Computed values

decomposition step of surface-bound cyclic CCH(O)CH2CHCHCH to cyclic CCH(O)CHCHCHCH plus adsorbed H on Ru(10-11) by optB88-vdW//rev-vdW-DF2 (remark: the same calculation in rev-vdW-DF2 missed its lab check) => intrinsic activation energy of the surface step, from the adsorbed reactant 0.49 eV